First-principles data

HSE06 hybrid DFT gives an Au_i center in zinc blende AlAs a nearest-neighbour distance dNN of Au (neighbour: Al), charge +1 of 2.50 Å, a nearest-neighbour distance dNN of Au (neighbour: Al), charge 0 of 2.48 Å and a nearest-neighbour distance dNN of Au (neighbour: Al), charge -1 of 2.48 Å.